{"formula": "Cu5Zn4Al", "sg": "P4/mmm", "xc": "r2SCAN meta-GGA", "PDOS(EF) of copper 3d orbitals per eV per atom of Cu": 0.062, "PDOS(EF) of zinc 3d orbitals per eV per atom of Zn": 0.006, "PDOS(EF) of aluminum 3p orbitals per eV per atom of Al": 0.23}
{"formula": "LaRhGa6", "sg": "P4/mmm", "xc": "r2SCAN meta-GGA", "PDOS(EF) of lanthanum 5d orbitals per eV per atom of La": 0.38, "PDOS(EF) of lanthanum 4f orbitals per eV per atom of La": 0.14, "PDOS(EF) of rhodium 4d orbitals per eV per atom of Rh": 0.31, "PDOS(EF) of gallium 4s orbitals per eV per atom of Ga": 0.038, "PDOS(EF) of gallium 4p orbitals per eV per atom of Ga": 0.23}